{"formula": "FeReAu2Ga4", "sg": "P2/m", "case": "2 + 2 superlattice", "xc": "PBEsol", "average bond length from Re to its 12 closest atoms [angstrom]": 2.731, "average bond length from Fe to its 12 closest atoms [angstrom]": 2.661}